First-principles data

1. hydroxylated monoclinic ZrO2(001), with 7.5 bridging OH per nm², surface O atom (bonded to 2 Zr, and to Hf of the adsorbate; 0.2 Å below the adsorbate-free surface's top heavy atom) beside the adsorbed product of the step O-H* + O-Hf(NEtMe)3* → (O)2Hf(NEtMe)2* + HNEtMe (earlier: Hf(NEtMe)4 binds at O-H and loses NEtMe as HNEtMe), coverage 0.93 per nm²: r2SCAN+rVV10 (remark: the product may have lower forms) shortest bond length O-Zr 2.15 Å, longest bond length O-Zr 2.17 Å, bond length O-Hf (to the adsorbate) 1.98 Å